First-principles data

a-InGaZnO (In:Ga:Zn = 2:3:1), O atom (bonded to 2 In and 1 Ga; 3.45 Å from the defect) at interstitial H (charge -1; as a hydroxyl; nearest metals Ga at 2.5 Å, In at 2.7 Å, In at 2.8 Å, In at 3.0 Å and Ga at 3.0 Å)
functional: LAK on r²SCAN geometries
remark: such values missed their lab check; a learned potential made the glass; it may ionize in a larger cell; metals trap two of the electrons, and in HSE06 such forms are almost never as stable as charge +1
¹⁷O C_Q: 5.05 MHz

(101) face of α-cristobalite (SiO2) bearing 4.9 single silanols (≡Si–OH) per square nanometre, reaction O-GaEt2* + NH2 → O-GaEt(CH2CH2)* + NH3 (hydrogen abstraction by a radical; following O-H* + GaEt3 → O-GaEt2* + C2H6; the grafted Ga is bonded to one O and one OH of the surface), periodic cell with a 1.63 nm² cross section
functional: r²SCAN+rVV10
remark: charges from the smooth valence density
effective Bader charge at the TS geometry of the C atom taking part in the reaction: -0.10 e
effective Bader charge at the TS geometry of the H atom taking part in the reaction: 0.17 e
effective Bader charge at the TS geometry of the N atom taking part in the reaction: -1.02 e

silicon-rich hydrogenated amorphous silicon nitride (SiN:H) with 13% H (modelled as Si52N56H16), one He atom, at one cell's bottleneck, in a ring of 5 Si and 5 N atoms, centred 1.08 Å from the nearest atom of the undisturbed glass, closest contact He to H 1.72 Å
functional: transition-state theory on r²SCAN+rVV10
remark: not checked against measurements; the glass is a bond-switching model; uncertain by an order of magnitude or more; a real film may be far more permeable
log10 P at 25 °C for that cell (dilute-gas permeability P in mol/(m·s·Pa)): -43.1
log10 P at 200 °C for that cell (dilute-gas permeability P in mol/(m·s·Pa)): -32.1
log10 P at 400 °C for that cell (dilute-gas permeability P in mol/(m·s·Pa)): -26.6

clean (111) surface of Al, reaction Si2H6 → SiH3* + SiH3* (dissociative adsorption), 1.10 nm² slab cell
functional: transition-state theory on rev-vdW-DF2//r²SCAN+rVV10
remark: r2SCAN+rVV10 missed its lab check on barriers; a lower path may exist
log10[k(300 °C)/s⁻¹], starting from the adsorbed state: 1.9
log10[k(400 °C)/s⁻¹], starting from the adsorbed state: 3.6

initially bare NiSi(010) surface (Pnma, shortest axis b) at an adsorbed S coverage of 3.5 nm⁻², removal of one surface atom as Ni(g), lateral cell area of 1.13 nm²
functional: RPBE//r²SCAN+rVV10
remark: not checked against measurements; a rebuilt layer, which a real surface needn't reach; an upper bound; the starting surface has a lower form
removal energy of the most easily removed site found, with surface species providing any ligands: 5.32 eV

clean alpha-Al2O3 (1-102), ordered monolayer of the sulfonic acid C8H18O3S (R-SO3H → RSO3* + H*, R = octyl, H* on a surface anion)
functional: r²SCAN+rVV10 on rev-vdW-DF2 geometries
remark: not checked against measurements; a small difference, which magnifies errors
reaction energy ΔEr per molecule inserted into the monolayer (from 2.74 to 4.11 molecules/nm², negative if downhill): -4.6 eV

hafnon (HfSiO4), Mn_Hf defect, charge -1, spin 2, about C2v symmetry, nucleus: O with 1 Si at 1.64 Å, 1 Mn at 1.97 Å and 1 Hf at 2.28 Å, 1.97 Å from the atom with the most spin, mean of 2 alike
functional: PBEsol on HSE06 geometries
¹⁷O Fermi contact term: 2.74 MHz
¹⁷O anisotropic hfi parameter (A∥ − a)/2: 1.19 MHz
net spin within the atom's Voronoi cell: 0.011 electrons

(0001) surface of β-Si3N4 bearing 6.0 NH2 and 6.0 NH per square nanometer, band of the twist of NH2 bonded to Hf and Si (mixed with the wag of NH2 bonded to Hf and Si; 2 modes per cell) at the reacting site before the step N-H* + N-HfCl3* → (N)2HfCl2* + HCl (earlier: HfCl4 binds at N-H and loses Cl as HCl), lateral cell size 1.5 nm²
functional: r²SCAN+rVV10
remark: not checked against measurements
infrared intensity per cell for polarization perpendicular to the surface: 14 km/mol

one sulfur atom on free-standing monolayer hexagonal BN with a B monovacancy whose 3 surrounding atoms are replaced by O, saddle-point configuration for penetration
functional: r²SCAN+rVV10
remark: bonds of the sheet break open
host-sheet strain energy E_strain: 5.89 eV
total m_spin: 0.00 μ_B

tantalum carbide (Ta2C) (space group P-3m1, no. 164), Fe_Ta defect, rich limits from the elemental reference phases or the onset of spontaneous vacancy formation, neglecting secondary compound phases
functional: PBEsol on r²SCAN geometries
remark: not checked against measurements
defect formation energy of dissolved Fe, Ta-rich chemical potentials, bulk Fe reference: 2.25 eV
defect formation energy of dissolved Fe, C-rich chemical potentials, bulk Fe reference: 1.25 eV

magnesium oxide (MgO), N_O–Li_Mg complex, charge-state-specific ground-state geometry
functional: DD-r²SCAN
remark: the supercell may bias an open shell's anisotropy; not checked against measurements
(dE_f/dε_∥)_min over orientations, (001) biaxial strain, tension positive, q = -1, EF = E_VBM: -61 meV/%
(dE_f/dε_∥)_max over orientations, (001) biaxial strain, tension positive, q = -1, EF = E_VBM: -50 meV/%
strain derivative of the defect formation energy for uniaxial stress along [110] (tensile strain positive), charge state -1, EF at the VBM, minimum over defect orientations: -28 meV/%
max. dE_f/dε over orientations (uniaxial stress ∥ [110], tensile ε > 0, q = -1, EF = E_VBM): -23 meV/%

clean Ta-terminated θ-TaN(0001), ordered monolayer of the thiol C4H10S (R-SH → RS* + ½ H2, R = butyl)
functional: rev-vdW-DF2
remark: not checked against measurements; the uncoated surface has a lower, rebuilt form; a small difference, which magnifies errors
reaction energy ΔEr per molecule inserted into the monolayer (from 3.84 to 4.48 molecules/nm², negative if downhill): -3.4 eV
reaction energy ΔEr per molecule inserted into the monolayer (from 4.48 to 5.38 molecules/nm², negative if downhill): -1.3 eV